First-principles data

According to DFT (r2SCAN), BaLaMnN4 [P21/m] has a magnitude of CQ(La) of 52.8 MHz, a highest ν_NQR(La) of 10.4 MHz, a zz component of the Mn electric-field-gradient tensor in its principal axis system of -1.87 ×10²¹ V/m², a Mn-site field-gradient asymmetry parameter of 0.08, a magnitude of CQ(Mn) of 14.9 MHz and a highest ν_NQR(Mn) of 4.46 MHz.
According to r2SCAN+rVV10, orthorhombic BaAu2AlSe4 [I222] has a magnitude of CQ(Al) of 0.966 MHz, a highest ν_NQR(Al) of 0.265 MHz, a zz component of the Se electric-field-gradient tensor in its principal axis system of -25.4 ×10²¹ V/m² and a Se-site field-gradient asymmetry parameter of 0.96.
According to DFT (r2SCAN), orthorhombic BaAg3In2 [Cmcm] has a magnitude of CQ(In) of 93.7 MHz and a highest ν_NQR(In) of 14.9 MHz.
According to r2SCAN+rVV10, monoclinic LaHfSe3 [C2/m] has a magnitude of CQ(Hf) of 448 MHz and a highest ν_NQR(Hf) of 94.2 MHz.
According to r2SCAN+rVV10, orthorhombic Rb2CaCuCl5 [Cmc21] has a magnitude of CQ(Cu) of 31.4 MHz and a highest ν_NQR(Cu) of 16.0 MHz.
At the DFT (r2SCAN) level, MgNi2Cu3 [P6/mmm] shows a magnitude of CQ(Ni) of 1.62 MHz, a highest ν_NQR(Ni) of 0.810 MHz, a zz component of the Cu electric-field-gradient tensor in its principal axis system of 3.82 ×10²¹ V/m², a Cu-site field-gradient asymmetry parameter of 0.83, a magnitude of CQ(Cu) of 20.3 MHz and a highest ν_NQR(Cu) of 11.3 MHz.
According to r2SCAN+rVV10, cubic Ba3SrAs3 [P213] has a magnitude of CQ(As) of 22.2 MHz and a highest ν_NQR(As) of 12.3 MHz.
At the r2SCAN+rVV10 level, orthorhombic C4H8BrNO2 [P212121] shows a magnitude of CQ(Br) of 40.7 MHz and a highest ν_NQR(Br) of 22.5 MHz.